amorphous InGaZnO4 (cooled at 3 K/ps), In atom (bonded to 4 O; 2.66 Å from the defect) at interstitial H (charge +1; as a hydroxyl; nearest metals Zn at 2.4 Å, Zn at 2.5 Å, In at 2.7 Å, Ga at 2.7 Å and Zn at 2.8 Å)
functional: r2SCAN
remark: such values missed their lab check, which had only other elements; a learned potential made the glass; includes a lasting rearrangement of the glass
QCC C_Q for In-115: -296 MHz
electric field gradient asymmetry parameter: 0.75